Relaxed structures from a DFT study of interstitial H in amorphous In2O3 (in cells of 150 atoms)

They can include metastable forms and reference structures, such as a clean host or a free molecule. Learned potentials proposed many of the starting structures, and made any amorphous part.

A periodic cell (HIn60O90, charge +1), relaxed in HSE06:
151
Lattice="12.5495 0 0 0 12.5495 0 0 0 12.5495" pbc="T T T"
O 10.5 7.549 0.142
In 11.401 12.019 0.061
In 5.465 12.174 0.064
In 8.995 6.076 0.332
O 7.292 4.863 0.394
In 12.444 8.241 0.51
O 10.168 4.141 0.646
O 3.856 4.699 0.711
In 5.581 5.835 0.705
In 3.376 9.019 0.705
O 5.277 10.183 0.701
O 1.796 2.207 0.878
In 12.26 3.339 0.933
O 1.914 7.426 0.898
O 11.303 10.032 0.957
O 7.575 7.739 1.1
In 9.285 9.223 1.106
O 9.991 0.443 1.174
O 1.064 4.886 1.215
In 1.858 12.493 1.328
O 7.412 2.608 1.825
In 8.014 0.405 1.886
O 1.985 10.262 1.958
O 12.504 12.294 2.128
O 5.902 12.436 2.139
In 2.693 3.662 2.211
O 8.037 10.703 2.211
O 9.171 5.844 2.481
In 9.209 3.671 2.644
O 12.318 8.022 2.638
O 4.374 2.616 2.731
O 4.304 8.735 2.677
O 11.396 2.893 2.791
In 5.959 10.22 2.788
O 5.871 5.831 2.876
In 1.416 6.71 2.938
In 12.351 10.258 2.867
In 10.992 0.755 3.05
O 9.451 8.406 3.153
O 2.584 0.247 3.269
In 7.646 7.048 3.321
O 9.103 1.416 3.468
In 6.013 3.598 3.451
O 2.967 5.361 3.549
In 4.597 0.681 3.589
In 10.777 6.844 3.759
In 4.359 7 3.812
O 10.602 11.125 3.845
In 2.785 10.002 3.962
O 1.52 2.979 4.245
O 6.851 8.825 4.189
In 8.727 10.115 4.202
O 4.649 11.116 4.202
O 7.844 3.732 4.313
O 0.186 5.791 4.375
O 2.41 7.927 4.467
In 12.07 3.765 4.628
O 10.29 4.88 4.582
O 6.066 1.721 4.705
O 0.764 10.633 4.738
In 1.582 0.905 4.952
O 7.688 11.796 5.045
O 11.922 0.988 5.071
In 8.022 1.297 5.165
O 4.766 4.026 5.442
In 2.659 4.268 5.476
O 7.542 6.334 5.505
O 11.213 7.846 5.554
In 11.402 11.544 5.672
O 4.861 7.139 5.805
O 3.722 0.788 5.876
In 8.778 4.634 5.936
O 8.795 9.539 6.247
O 3.176 10.023 6.203
In 4.757 11.406 6.292
In 0.257 6.837 6.367
In 5.201 2.198 6.58
O 8.948 2.446 6.599
In 7.081 8.163 6.565
O 11.701 3.556 6.661
In 3.174 7.897 6.682
In 5.631 5.37 6.772
O 2.033 5.817 6.764
O 1.367 12.466 6.787
In 1.252 10.395 7.023
O 9.866 12.361 6.952
In 10.937 1.688 7.14
In 7.864 11.342 7.093
O 6.144 0.201 7.219
O 2.343 3.005 7.151
O 6.062 9.99 7.334
O 11.666 10.293 7.28
In 10.377 8.458 7.361
O 1.307 8.336 7.529
O 6.444 3.555 7.787
In 2.599 1.069 7.982
O 8.979 4.803 8.031
O 11.555 6.672 8.095
O 6.256 6.799 8.088
O 8.574 7.763 8.171
O 4.158 5.156 8.365
In 11.191 4.644 8.473
O 11.979 0.506 8.559
O 4.417 2.003 8.589
In 8.29 2.755 8.649
In 2.192 4.559 8.672
O 3.774 8.435 8.704
In 10.664 11.406 8.867
O 3.791 11.766 8.917
O 8.517 10.906 9.019
O 10.43 2.672 9.152
In 5.653 0.537 9.319
O 0.418 3.847 9.321
In 7.809 5.991 9.309
In 5.019 10.034 9.279
O 1.161 10.446 9.299
O 7.662 0.965 9.446
O 10.571 9.141 9.475
H 0.261 10.261 9.594
In 5.037 3.745 9.707
In 4.762 6.866 9.735
In 1.905 8.422 9.837
In 12.543 1.897 9.938
In 8.439 8.989 9.897
O 1.995 1.15 10.055
O 6.253 8.601 10.181
O 2.633 6.512 10.293
In 10.954 7.282 10.434
O 10.799 5.253 10.479
O 6.036 5.407 10.486
O 5.971 11.488 10.624
O 8.15 3.455 10.683
O 3.001 3.934 10.674
In 2.358 11.636 10.708
O 10.334 12.03 10.833
O 8.695 7.033 10.859
In 8.245 12.03 10.872
O 0.259 8.014 11.051
In 10.127 3.441 11.208
O 3.058 9.7 11.225
O 5.257 2.251 11.266
In 3.096 2.167 11.708
O 11.749 2.228 11.813
O 8.263 9.956 11.845
O 0.832 11.954 12.08
In 2.4 5.658 12.154
In 6.449 8.796 12.236
In 7.014 2.837 12.328
O 3.48 0.143 12.365
O 7.34 0.601 12.404
O 4.739 7.476 12.355

A periodic cell (HIn60O90, charge +1), relaxed in r2SCAN:
151
Lattice="12.5495 0 0 0 12.5495 0 0 0 12.5495" pbc="T T T"
O 10.52 7.528 0.177
In 11.403 12.055 0.224
O 7.306 4.826 0.448
In 8.995 6.08 0.375
In 12.445 8.271 0.516
O 10.176 4.177 0.57
O 5.253 10.231 0.571
O 3.865 4.755 0.708
In 5.601 5.9 0.717
In 3.369 9.029 0.656
O 1.728 2.2 0.915
O 1.919 7.451 0.893
In 12.249 3.321 0.981
O 7.555 7.693 1.036
O 11.287 10.046 0.979
In 9.291 9.191 1.128
O 9.948 0.495 1.241
O 1.03 4.905 1.188
In 1.858 12.492 1.368
O 7.377 2.545 1.767
In 7.949 0.383 1.891
O 1.983 10.269 2.012
O 5.859 12.446 2.059
In 2.689 3.718 2.177
O 7.989 10.647 2.2
O 12.469 12.338 2.204
O 4.521 8.459 2.338
In 9.111 3.618 2.458
O 9.303 5.81 2.514
In 5.941 10.077 2.646
O 12.36 8.102 2.657
O 4.321 2.615 2.798
O 11.2 2.928 2.825
O 5.92 5.777 2.884
In 1.536 6.863 2.945
In 12.34 10.279 2.907
In 10.89 0.74 3.166
O 9.398 8.38 3.166
O 2.527 0.215 3.355
In 7.701 6.877 3.416
In 6.018 3.576 3.492
O 3.064 5.482 3.498
In 4.606 0.637 3.574
O 8.944 1.228 3.597
In 10.838 6.958 3.776
O 10.513 11.053 3.817
In 4.52 7.091 3.853
O 1.378 3.189 3.951
O 4.64 10.943 4.008
In 2.683 10.208 4.08
O 7.927 3.919 4.156
O 6.771 8.663 4.164
In 8.599 10.05 4.224
O 0.299 5.896 4.343
In 11.987 3.936 4.547
O 2.56 8.072 4.452
O 6.11 1.753 4.721
In 1.554 1.22 4.91
O 0.718 10.645 4.857
O 10.415 5.253 4.961
O 11.97 0.861 5.11
O 7.274 11.506 5.143
In 2.638 4.419 5.308
In 7.938 0.999 5.356
O 4.765 4.057 5.42
O 11.351 8.057 5.512
O 7.491 6.253 5.593
O 3.971 0.445 5.696
In 11.322 11.392 5.665
In 8.77 4.574 5.946
O 4.91 7.166 5.892
In 5.162 11.268 6.063
O 2.49 2.6 6.32
In 0.324 6.92 6.311
O 8.819 9.46 6.257
O 3.258 10.144 6.281
H 2.77 0.023 6.531
In 4.965 2.134 6.524
O 11.693 3.364 6.519
O 9.609 12.423 6.479
O 8.87 2.457 6.57
In 3.256 8.036 6.718
In 7.09 8.07 6.654
In 5.604 5.323 6.824
O 2.04 5.814 6.769
O 1.802 0.05 6.872
In 10.837 1.547 7.027
In 1.31 10.512 7.181
O 6.276 0.2 7.278
In 10.399 8.348 7.337
O 11.664 10.213 7.279
In 7.978 11.225 7.262
O 6.164 9.908 7.421
O 1.361 8.383 7.552
O 6.343 3.479 7.857
O 11.657 6.526 8.018
O 9.068 4.707 8.078
In 2.028 1.79 8.187
O 6.274 6.704 8.191
O 8.621 7.66 8.193
O 12.002 0.298 8.298
In 11.351 4.447 8.313
O 4.095 5.152 8.389
O 4.149 2.011 8.538
In 8.256 2.71 8.61
O 0.768 3.456 8.748
O 3.804 8.43 8.783
In 2.096 5.01 8.873
O 10.514 2.518 9.137
O 8.875 10.838 9.085
In 11.295 10.922 9.229
O 3.852 11.727 9.158
In 5.551 0.55 9.294
In 5.064 10.038 9.322
O 0.969 10.541 9.329
In 7.797 5.806 9.37
O 7.633 0.975 9.484
O 10.68 8.893 9.511
In 4.943 3.704 9.678
In 1.798 8.56 9.808
In 4.797 6.888 9.86
In 8.552 8.88 9.927
In 12.113 1.307 10.102
O 1.724 1.139 10.159
O 6.388 8.583 10.154
O 2.513 6.556 10.26
O 11.362 5.016 10.381
In 11.069 7.044 10.437
O 8.194 3.566 10.611
O 5.994 5.306 10.556
O 6.144 11.467 10.595
O 2.907 3.969 10.729
In 2.298 11.622 10.665
O 8.889 6.802 10.823
In 8.352 12.027 10.794
O 10.626 12.191 10.797
In 10.184 3.493 11.142
O 0.293 7.892 11.1
O 5.217 2.166 11.194
O 2.964 9.682 11.248
In 2.949 2.148 11.694
O 8.391 9.934 11.827
O 11.668 2.179 11.895
O 4.747 7.441 12.126
O 0.807 11.953 12.133
In 7.011 2.836 12.239
In 2.355 5.691 12.176
In 6.469 8.84 12.201
O 7.426 0.612 12.347
O 3.448 0.164 12.363
In 5.478 12.248 12.506

A periodic cell (HIn60O90, charge +1), relaxed in HSE06:
151
Lattice="12.5495 0 0 0 12.5495 0 0 0 12.5495" pbc="T T T"
O 10.498 7.522 0.177
In 11.407 12 0.226
O 7.265 4.848 0.414
In 8.961 6.087 0.363
In 12.425 8.236 0.526
O 10.183 4.211 0.562
O 5.255 10.221 0.587
O 3.857 4.795 0.74
In 3.36 9.022 0.686
In 5.589 5.925 0.764
O 1.746 2.206 0.909
O 1.906 7.444 0.914
In 12.245 3.327 0.974
O 7.549 7.71 1.025
O 11.29 10.016 0.99
In 9.28 9.183 1.134
O 9.964 0.448 1.233
O 1.033 4.885 1.172
In 1.855 12.504 1.371
O 7.444 2.551 1.734
In 7.96 0.387 1.871
O 2 10.278 2.035
O 5.867 12.463 2.062
In 2.695 3.714 2.179
O 7.981 10.635 2.211
O 12.472 12.312 2.204
O 4.542 8.433 2.338
In 9.12 3.658 2.448
O 9.255 5.826 2.497
O 12.351 8.091 2.661
In 5.943 10.066 2.656
O 4.345 2.643 2.811
O 11.197 2.923 2.809
O 5.92 5.783 2.912
In 12.351 10.268 2.915
In 1.52 6.859 2.964
In 10.898 0.729 3.147
O 9.397 8.377 3.173
O 2.537 0.273 3.335
In 7.693 6.896 3.428
In 6.02 3.585 3.536
O 3.04 5.475 3.514
In 4.612 0.652 3.567
O 8.953 1.16 3.589
In 10.828 6.96 3.789
O 10.535 11.033 3.835
In 4.486 7.072 3.854
O 1.375 3.197 3.958
O 4.635 10.94 4.001
In 2.688 10.193 4.091
O 7.936 3.873 4.157
O 6.79 8.678 4.18
In 8.612 10.06 4.225
O 0.28 5.898 4.353
O 2.558 8.072 4.438
In 11.986 3.931 4.538
O 6.117 1.747 4.737
In 1.559 1.223 4.907
O 10.386 5.216 4.885
O 0.734 10.642 4.854
O 11.983 0.863 5.096
O 7.287 11.515 5.16
In 7.955 1.004 5.34
In 2.637 4.404 5.321
O 4.759 4.046 5.448
O 11.351 8.026 5.528
O 7.505 6.25 5.584
O 3.977 0.447 5.68
In 11.341 11.416 5.666
In 8.775 4.562 5.935
O 4.881 7.144 5.879
In 5.168 11.277 6.046
O 2.469 2.583 6.315
In 0.338 6.918 6.323
O 8.823 9.464 6.253
O 3.266 10.138 6.287
H 2.757 0.016 6.547
In 4.979 2.113 6.535
O 11.646 3.368 6.504
O 9.619 12.426 6.478
O 8.85 2.448 6.584
In 7.106 8.073 6.63
In 3.279 8.047 6.744
In 5.588 5.324 6.838
O 2.038 5.798 6.769
O 1.803 0.042 6.886
In 10.82 1.554 7.042
In 1.321 10.5 7.188
O 6.246 0.171 7.3
In 10.401 8.352 7.332
O 11.681 10.223 7.265
In 7.98 11.229 7.252
O 6.164 9.902 7.393
O 1.386 8.376 7.555
O 6.331 3.474 7.853
O 11.645 6.517 7.989
O 9.047 4.706 8.065
In 2.03 1.801 8.189
O 6.269 6.737 8.15
O 8.621 7.684 8.186
O 11.975 0.301 8.308
In 11.363 4.446 8.305
O 4.1 5.168 8.409
O 4.148 2.008 8.538
In 8.244 2.722 8.623
O 0.793 3.489 8.713
O 3.81 8.438 8.817
In 2.113 5.022 8.885
O 10.525 2.532 9.129
O 8.857 10.844 9.081
In 11.304 10.919 9.215
O 3.859 11.71 9.204
In 5.545 0.55 9.308
In 7.806 5.857 9.316
In 5.098 10.045 9.287
O 0.975 10.53 9.33
O 7.623 0.976 9.473
O 10.676 8.899 9.489
In 4.952 3.707 9.675
In 1.8 8.56 9.844
In 4.817 6.894 9.865
In 8.556 8.895 9.925
O 1.706 1.138 10.147
In 12.09 1.286 10.116
O 6.395 8.598 10.153
O 2.503 6.553 10.281
O 11.348 5.042 10.351
In 11.054 7.058 10.438
O 6.036 5.314 10.474
O 8.22 3.517 10.634
O 6.142 11.467 10.6
O 2.922 3.964 10.74
In 2.292 11.615 10.677
O 8.889 6.811 10.801
In 8.337 12.031 10.782
O 10.638 12.166 10.798
In 10.198 3.527 11.136
O 0.267 7.902 11.106
O 5.228 2.188 11.186
O 2.892 9.678 11.311
In 2.938 2.138 11.678
O 8.392 9.929 11.824
O 11.679 2.229 11.87
O 4.769 7.437 12.123
O 0.807 11.99 12.138
In 7.019 2.838 12.237
In 2.358 5.686 12.189
In 6.466 8.849 12.195
O 7.414 0.591 12.342
O 3.455 0.171 12.358
In 5.475 12.229 12.518

A periodic cell (HIn60O90, charge +1), relaxed in r2SCAN:
151
Lattice="12.5495 0 0 0 12.5495 0 0 0 12.5495" pbc="T T T"
In 5.448 12.188 0.049
O 10.536 7.543 0.169
In 11.461 12.13 0.225
In 9.012 6.075 0.363
O 7.345 4.802 0.48
In 12.482 8.295 0.526
O 10.177 4.108 0.591
In 5.572 5.76 0.585
O 3.82 4.646 0.658
In 3.383 9.026 0.656
O 5.289 10.174 0.665
O 1.75 2.192 0.89
In 12.247 3.296 0.937
O 1.94 7.424 0.882
O 11.296 10.085 0.949
O 7.609 7.713 1.103
In 9.3 9.218 1.12
O 9.986 0.583 1.191
O 1.036 4.883 1.203
In 1.887 12.475 1.33
O 7.391 2.526 1.783
In 7.989 0.379 1.897
O 1.951 10.267 1.927
O 5.875 12.429 2.121
In 2.672 3.664 2.219
O 8.04 10.701 2.194
O 12.508 12.358 2.178
In 9.156 3.602 2.515
O 9.297 5.803 2.505
O 12.354 8.068 2.641
O 4.265 8.753 2.646
O 4.368 2.612 2.737
O 11.307 2.946 2.831
O 5.859 5.829 2.808
In 5.954 10.201 2.769
In 1.464 6.728 2.913
In 12.349 10.268 2.892
In 10.943 0.783 3.127
O 9.443 8.383 3.148
O 2.602 0.225 3.274
In 7.667 6.945 3.324
In 6.02 3.601 3.443
O 9.014 1.352 3.537
O 3.01 5.374 3.541
In 4.619 0.693 3.618
In 10.815 6.872 3.775
In 4.418 7.033 3.808
O 10.556 11.101 3.807
In 2.784 10.032 3.96
O 7.884 3.948 4.146
O 6.812 8.742 4.131
O 1.496 2.978 4.222
In 8.674 10.056 4.205
O 4.646 11.108 4.168
O 0.237 5.789 4.327
O 2.416 7.95 4.488
O 6.168 1.732 4.695
In 12.034 3.792 4.676
O 0.787 10.726 4.745
In 1.541 0.877 4.93
O 10.4 5.108 4.924
O 11.905 0.958 5.069
O 7.414 11.571 5.075
In 8.056 1.02 5.299
O 4.795 4.035 5.426
In 2.666 4.274 5.454
O 7.474 6.314 5.539
O 11.328 8.027 5.47
In 11.364 11.492 5.653
O 4.9 7.192 5.829
O 3.768 0.78 5.875
In 8.713 4.61 5.931
O 8.804 9.463 6.245
O 3.217 10.084 6.211
In 4.912 11.39 6.238
In 0.307 6.896 6.275
O 9.661 12.464 6.537
In 5.268 2.214 6.557
O 8.873 2.486 6.569
In 7.062 8.126 6.616
O 11.75 3.394 6.703
O 2.073 5.865 6.733
In 3.188 7.943 6.68
O 1.286 0.012 6.837
In 5.622 5.396 6.789
In 1.309 10.472 7.075
O 6.249 0.236 7.228
In 10.849 1.581 7.155
O 2.35 3.064 7.16
O 11.653 10.265 7.246
In 7.938 11.241 7.173
In 10.397 8.4 7.317
O 6.089 9.967 7.398
O 1.305 8.386 7.521
O 6.438 3.601 7.819
In 2.661 1.104 7.933
O 8.976 4.792 8.041
O 11.597 6.656 7.985
O 6.275 6.767 8.184
O 8.618 7.694 8.185
In 11.164 4.647 8.371
O 4.164 5.197 8.385
O 4.45 2.036 8.561
In 8.271 2.758 8.622
O 11.784 0.417 8.716
In 2.171 4.668 8.66
O 3.755 8.445 8.703
O 3.808 11.821 8.895
O 8.629 10.862 9.062
O 10.424 2.638 9.15
In 11.456 10.941 9.239
In 5.66 0.556 9.317
O 0.393 3.94 9.325
In 4.956 10.044 9.324
O 1.032 10.528 9.29
In 7.808 5.9 9.399
O 7.691 0.982 9.502
O 10.608 9.038 9.526
In 5.006 3.762 9.714
In 4.728 6.897 9.791
In 1.802 8.505 9.763
In 0.05 1.975 9.857
In 8.426 8.945 9.866
O 1.998 1.182 10.018
O 2.551 6.535 10.234
O 6.252 8.614 10.186
H 10.57 0.338 10.397
O 10.738 5.234 10.4
In 10.958 7.229 10.52
O 8.114 3.562 10.629
O 5.955 5.406 10.639
O 5.966 11.483 10.617
In 2.293 11.642 10.628
O 2.965 3.936 10.656
In 8.178 11.931 10.821
O 8.663 7.024 10.917
O 10.402 12.051 10.873
O 0.271 7.974 11.084
O 5.253 2.212 11.245
In 10.121 3.426 11.163
O 3.081 9.724 11.159
In 3.081 2.179 11.719
O 11.741 2.159 11.773
O 8.314 9.948 11.834
In 2.35 5.656 12.111
O 0.817 11.952 12.079
In 6.477 8.763 12.241
O 3.455 0.144 12.34
In 7.031 2.795 12.282
O 4.725 7.463 12.303
O 7.375 0.56 12.377

A periodic cell (HIn60O90, charge +1), relaxed in HSE06:
151
Lattice="12.5495 0 0 0 12.5495 0 0 0 12.5495" pbc="T T T"
In 5.446 12.177 0.056
O 10.512 7.538 0.168
In 11.461 12.062 0.234
O 7.305 4.829 0.448
In 8.979 6.085 0.364
In 12.46 8.257 0.533
O 10.177 4.144 0.587
O 3.822 4.687 0.673
In 5.562 5.794 0.656
In 3.373 9.022 0.689
O 5.288 10.177 0.687
O 1.776 2.205 0.883
In 12.242 3.318 0.929
O 1.923 7.424 0.907
O 11.298 10.049 0.964
O 7.601 7.727 1.091
In 9.287 9.214 1.126
O 10.004 0.535 1.185
O 1.042 4.874 1.185
In 1.882 12.492 1.34
O 7.449 2.537 1.759
In 8.001 0.383 1.877
O 1.972 10.283 1.958
O 5.886 12.444 2.121
In 2.688 3.669 2.202
O 8.038 10.698 2.202
O 12.507 12.327 2.175
In 9.165 3.63 2.512
O 9.254 5.817 2.501
O 12.342 8.057 2.643
O 4.273 8.744 2.665
O 4.388 2.644 2.753
O 11.302 2.94 2.813
O 5.859 5.841 2.844
In 5.956 10.207 2.777
In 1.448 6.728 2.93
In 12.363 10.254 2.904
In 10.953 0.772 3.113
O 9.434 8.382 3.153
O 2.601 0.298 3.268
In 7.659 6.971 3.332
O 9.024 1.303 3.529
In 6.024 3.607 3.489
O 2.992 5.37 3.537
In 4.622 0.708 3.601
In 10.8 6.875 3.785
In 4.389 7.023 3.816
O 10.578 11.077 3.825
In 2.788 10.011 3.971
O 6.823 8.76 4.138
O 4.633 11.121 4.15
O 1.484 2.991 4.242
O 7.894 3.901 4.155
In 8.687 10.069 4.204
O 0.217 5.793 4.331
O 2.411 7.942 4.487
O 6.158 1.724 4.712
In 12.027 3.795 4.66
O 0.804 10.697 4.748
In 1.551 0.896 4.941
O 10.372 5.08 4.862
O 11.928 0.938 5.043
O 7.434 11.581 5.085
In 8.061 1.031 5.285
O 4.793 4.031 5.441
In 2.668 4.267 5.45
O 7.48 6.309 5.533
O 11.322 8.005 5.478
In 11.382 11.509 5.654
O 4.869 7.166 5.821
O 3.78 0.77 5.885
In 8.719 4.603 5.925
O 8.81 9.468 6.239
O 3.234 10.074 6.212
In 4.921 11.393 6.209
In 0.315 6.901 6.279
O 9.676 12.47 6.537
In 5.261 2.205 6.571
O 8.838 2.479 6.586
In 7.077 8.127 6.595
O 11.692 3.386 6.669
O 2.058 5.84 6.728
In 3.198 7.946 6.701
O 1.312 -0.001 6.835
In 5.607 5.394 6.798
O 2.39 3.035 7.146
In 1.323 10.461 7.066
O 6.233 0.211 7.234
In 10.813 1.589 7.181
O 11.67 10.274 7.237
In 7.945 11.242 7.16
In 10.397 8.403 7.312
O 6.088 9.96 7.358
O 1.325 8.38 7.521
O 6.42 3.599 7.821
In 2.678 1.081 7.942
O 11.577 6.644 7.944
O 8.958 4.799 8.036
O 6.256 6.8 8.142
O 8.61 7.721 8.177
In 11.165 4.645 8.355
O 4.152 5.2 8.392
O 4.458 2.02 8.58
In 8.255 2.774 8.641
In 2.184 4.619 8.635
O 11.762 0.425 8.735
O 3.757 8.463 8.728
O 3.811 11.803 8.928
O 10.412 2.658 9.134
O 8.551 10.855 9.065
O 0.403 3.9 9.249
In 11.496 10.934 9.231
In 5.665 0.54 9.311
In 7.791 5.947 9.348
In 5.007 10.046 9.27
O 1.048 10.522 9.292
O 7.678 0.986 9.499
O 10.605 9.047 9.506
In 5.005 3.765 9.718
In 4.727 6.899 9.785
In 1.814 8.511 9.809
In 0.051 1.971 9.859
In 8.43 8.95 9.873
O 1.992 1.169 10.013
O 6.251 8.615 10.191
O 2.582 6.562 10.281
H 10.59 0.296 10.399
O 10.81 5.244 10.378
In 10.942 7.238 10.522
O 5.988 5.419 10.555
O 5.957 11.48 10.619
O 8.141 3.522 10.659
O 2.961 3.932 10.654
In 2.298 11.631 10.65
In 8.171 11.937 10.816
O 8.689 7.011 10.882
O 10.409 12.013 10.868
O 0.248 7.979 11.088
In 10.139 3.472 11.153
O 3.009 9.717 11.232
O 5.25 2.255 11.267
In 3.079 2.168 11.701
O 11.754 2.233 11.752
O 8.31 9.943 11.835
In 2.358 5.663 12.124
O 0.816 11.991 12.086
In 6.464 8.784 12.24
O 3.462 0.149 12.346
In 7.033 2.807 12.286
O 4.743 7.474 12.343
O 7.362 0.545 12.373

A periodic cell (HIn60O90, charge -1), relaxed in r2SCAN:
151
Lattice="12.5495 0 0 0 12.5495 0 0 0 12.5495" pbc="T T T"
In 5.463 12.146 0.016
O 10.45 7.643 0.224
In 11.417 12.125 0.158
In 9.033 6.158 0.334
O 10.229 4.212 0.499
O 7.432 4.771 0.534
In 12.383 8.291 0.515
In 5.618 5.686 0.551
O 3.852 4.564 0.674
In 3.41 9.021 0.672
O 5.328 10.143 0.663
O 1.715 2.219 0.897
In 12.242 3.318 0.918
O 1.927 7.458 0.915
O 11.295 10.118 0.994
O 9.971 0.619 1.171
O 1.042 4.903 1.223
O 7.609 7.749 1.221
In 9.293 9.253 1.166
In 1.871 12.488 1.324
O 7.369 2.506 1.736
In 7.971 0.383 1.856
O 1.971 10.305 1.934
O 5.851 12.436 2.096
In 2.65 3.662 2.244
O 8.027 10.734 2.224
O 12.485 12.391 2.166
In 9.092 3.661 2.369
O 9.32 5.824 2.503
O 12.347 8.097 2.64
O 4.201 8.76 2.705
In 5.926 10.194 2.748
O 4.346 2.623 2.772
O 11.232 2.974 2.789
O 5.848 5.807 2.822
In 1.465 6.761 2.897
In 12.343 10.301 2.875
In 10.895 0.781 3.102
O 9.409 8.407 3.211
O 2.585 0.291 3.25
In 7.654 6.969 3.313
O 8.96 1.291 3.535
In 5.99 3.62 3.457
In 4.607 0.697 3.611
O 3 5.392 3.552
In 10.798 6.914 3.76
In 4.437 7.032 3.835
O 10.516 11.091 3.808
In 2.759 10.025 3.977
O 7.886 3.963 4.062
O 6.747 8.749 4.104
O 4.613 11.125 4.147
O 1.45 2.994 4.213
In 8.609 10.067 4.232
O 0.197 5.811 4.259
O 2.351 7.951 4.54
In 11.973 3.838 4.606
O 6.156 1.745 4.691
O 0.78 10.764 4.723
In 1.492 0.86 4.897
O 11.865 0.916 5.045
O 10.393 5.197 4.998
O 7.309 11.527 5.139
In 8.012 0.961 5.291
O 4.761 4.035 5.443
O 11.348 8.141 5.415
In 2.63 4.27 5.464
O 7.436 6.337 5.536
In 11.348 11.454 5.641
O 3.765 0.798 5.857
In 8.651 4.612 5.859
O 4.879 7.183 5.875
In 0.335 6.986 6.16
O 3.202 10.103 6.217
In 4.933 11.381 6.215
O 8.745 9.434 6.26
O 8.818 2.466 6.52
O 9.596 12.414 6.5
In 5.246 2.194 6.561
O 11.71 3.327 6.593
O 2.027 5.883 6.677
In 3.165 7.961 6.705
In 7.058 8.078 6.739
O 1.325 0.014 6.801
In 5.542 5.377 6.853
In 10.791 1.537 7.088
In 1.297 10.498 7.142
O 2.278 3.114 7.195
In 7.913 11.215 7.248
O 6.221 0.233 7.259
In 10.361 8.435 7.26
O 11.637 10.288 7.268
O 6.082 9.957 7.416
O 1.276 8.403 7.541
O 11.473 6.57 7.73
O 6.362 3.579 7.825
In 2.61 1.147 7.941
O 8.898 4.755 7.95
In 11.061 4.548 8.196
O 6.331 6.651 8.258
O 8.642 7.685 8.264
O 4.033 5.261 8.415
O 11.816 0.382 8.53
O 4.396 2.049 8.567
In 8.211 2.743 8.58
In 1.977 4.727 8.671
O 3.786 8.482 8.674
O 3.794 11.858 8.931
O 10.337 2.62 9.082
O 8.743 10.767 9.074
O 0.203 3.814 9.289
H 0.838 6.237 9.349
O 1.032 10.56 9.319
In 11.369 10.974 9.287
In 5.64 0.603 9.363
O 10.759 8.887 9.448
In 4.967 10.092 9.359
O 7.693 0.961 9.47
In 7.956 5.867 9.481
In 4.871 3.809 9.709
In 12.45 1.831 9.843
In 4.832 6.946 9.837
In 1.957 8.589 9.842
In 11.701 7.039 9.88
O 1.938 1.218 10.018
In 8.661 8.863 10.025
O 10.402 5.457 10.186
O 6.206 8.647 10.18
O 2.845 6.79 10.541
O 8.121 3.618 10.582
O 6.022 11.513 10.598
In 2.292 11.699 10.638
O 2.822 3.997 10.667
O 5.853 5.33 10.755
In 8.341 11.963 10.804
O 10.456 11.901 10.909
In 10.165 3.551 11.059
O 8.187 7.084 11.127
O 0.378 8.128 11.129
O 5.221 2.243 11.203
O 3.177 9.83 11.19
In 3.025 2.218 11.715
O 11.706 2.247 11.748
O 8.316 9.958 11.87
O 0.828 12.017 12.087
In 7.033 2.797 12.218
In 2.426 5.693 12.195
In 6.545 8.68 12.225
O 3.476 0.201 12.345
O 7.378 0.574 12.327
O 4.799 7.466 12.494
